| formula | symmetry | case | functional | remark | result |
|---|---|---|---|---|---|
| monoclinic ordered Sn<sub>0.5</sub>Si<sub>0.5</sub>O<sub>2</sub> | #3 | -1.5% strain applied along the [010] axis | LAK | doubtful | hole mass (harmonic mean over directions) 6.830 m_e |
| marcasite FeS2 | Pnnm | +1.6% uniaxial strain along [001] | DFT (r2SCAN) | - | hole mass (harmonic mean over directions) 0.917 m_e; energy relative to the unstrained cell 2.650 meV/atom; uniaxial stress, positive in tension 4.307 GPa |
| monoclinic ordered Ga<sub>0.125</sub>Al<sub>0.875</sub>N | #8 | - | mBJ | - | hole mass (harmonic mean over directions) 0.843 m_e |
| cubic RbGaO<sub>2</sub> | #227 | under biaxial strain of +1% in the (001) plane | DFT (PBEsol) | doubtful | hole mass (harmonic mean over directions) 2.008 m_e; mean in-plane stress, positive in tension 0.564 GPa |
| TaN | I41md | +1% biaxial strain in the (001) plane | DFT (PBEsol) | - | hole mass (harmonic mean over directions) 0.182 m_e; energy relative to the unstrained cell 5.592 meV/atom; mean in-plane stress, positive in tension 8.356 GPa |
| GaAl3As4 | Cm | - | DFT-LDA | - | hole mass (harmonic mean over directions) 0.230 m_e |
| monoclinic ordered Ga<sub>0.5</sub>Al<sub>1.5</sub>O<sub>3</sub> | #8 | +0.8% strain applied along the [001] axis | PW91 | - | hole mass (harmonic mean over directions) 3.382 m_e; energy relative to the unstrained cell 0.514 meV/atom; uniaxial stress, positive in tension 2.051 GPa |
| orthorhombic LaLuO<sub>3</sub> | - | under biaxial strain of +1.6% in the (010) plane | DFT (PBEsol) | - | hole mass (harmonic mean over directions) 1.082 m_e; energy relative to the unstrained cell 5.896 meV/atom; mean in-plane stress, positive in tension 4.173 GPa |
| rhombohedral CuAlTi<sub>2</sub>O<sub>6</sub> | #146 | - | r2SCAN+D3(BJ) | doubtful | hole mass (harmonic mean over directions) 5.199 m_e |
| trigonal Cu<sub>2</sub>ScGaO<sub>4</sub> | #164 | - | mBJ | doubtful | hole mass (harmonic mean over directions) 2.305 m_e |
| tetragonal PbSi<sub>4</sub>C<sub>5</sub> | #82 | - | DFT (PBE) | - | hole mass (harmonic mean over directions) 0.494 m_e |
| trigonal HfSn<sub>4</sub>S<sub>10</sub> | #164 | - | GLLB-SC | - | hole mass (harmonic mean over directions) 1.228 m_e |
| trigonal GaB<sub>2</sub>N<sub>2</sub>P | #156 | - | PW91 | - | hole mass (harmonic mean over directions) 0.376 m_e |
| Cs5AgSe3 | P-62m | - | DFT (PBE) | - | hole mass (harmonic mean over directions) 2.057 m_e |
| PbCdSe2 | R3m | - | DFT-LDA | - | hole mass (harmonic mean over directions) 0.519 m_e |
| cubic Rb<sub>2</sub>KAsF<sub>6</sub> | #225 | +2.25% [001]/[110] shear strain | DFT (PBEsol) | doubtful | hole mass (harmonic mean over directions) 1.883 m_e |
| LaLuSc2O6 | R3 | - | RPBE | - | hole mass (harmonic mean over directions) 2.304 m_e |
| monoclinic GeSi<sub>2</sub>N<sub>4</sub> | #11 | under biaxial strain of -0.8% in the (001) plane | DFT (PBE) | - | hole mass (harmonic mean over directions) 1.211 m_e; energy relative to the unstrained cell 1.960 meV/atom; mean in-plane stress, positive in tension -3.349 GPa |
| cubic ordered Ga<sub>0.25</sub>Al<sub>0.75</sub>N | #215 | - | DFT-LDA | - | hole mass (harmonic mean over directions) 0.632 m_e |
| Sr2TiPbO6 | Fm-3m | - | DFT (PBEsol) | doubtful | hole mass (harmonic mean over directions) 1.118 m_e |
| monoclinic Mg<sub>2</sub>P<sub>2</sub>O<sub>7</sub> | #12 | at the lattice parameters of Mg<sub>2</sub>As<sub>2</sub>O<sub>7</sub> | DFT (PBEsol) | doubtful | hole mass (harmonic mean over directions) 2.588 m_e |
| tetragonal YSc<sub>2</sub>AlN<sub>4</sub> | #139 | +2% strain applied along the [100] axis | LAK | - | hole mass (harmonic mean over directions) 0.413 m_e |
| In2Ga3P5 | R3m | - | DFT-LDA | - | hole mass (harmonic mean over directions) 0.192 m_e |
| rhombohedral ordered GaAl<sub>0.5</sub>In<sub>0.5</sub>O<sub>3</sub> | #146 | - | DFT (PBE) | doubtful | hole mass (harmonic mean over directions) 1.552 m_e |